DFT results

MoO3, atomically thin sheet
functional: PBE+U
electron affinity χ: 6.56 eV

CuTe, atomically thin sheet
functional: PBE+D3
remark: doubtful
density of states N(E) averaged over approximately EF ± 0.2 eV: 0.319 states/eV per atom

SrAl4 (I4/mmm, tetragonal), (100) biaxial strain, ε = +1.6%
functional: r2SCAN meta-GGA
remark: without LO-TO splitting
highest optical phonon frequency at Γ: 350 cm^-1

VAs3O9 (Cc, monoclinic)
functional: r2SCAN meta-GGA
total magnetic moment per atom: 0.00 μB/atom

Co (Fm-3m, cubic)
functional: optB86b-vdW
θD^el: 517.0 K
measured: Debye temperature 410 K (cubic)

ordered Ga0.5Al0.5As (P-4m2, tetragonal)
functional: DFT (PBEsol)
remark: doubtful
direction-averaged optical dielectric constant: 11.77

Pb4SnSe5 (I4/mmm, tetragonal), (001) biaxial strain, ε = +1.6%
functional: DFT-LDA
volume: 28.6 Å3/atom

ordered Ga0.8Al0.2P (Imm2, orthorhombic), (001) biaxial strain, ε = -1.2%
functional: GFN1-xTB (tight binding)
volume: 22.0 Å3/atom